Formula	Space group	Theory	Strongest IR peak position [cm⁻¹]	Absolute infrared intensity of the most intense band [km/mol]	Total infrared intensity [km/mol]	Highest polar longitudinal optical phonon frequency [cm⁻¹]
Ni2NbBO6	Pnma	r2SCAN+U and HSE06	1013	1320	9265	1115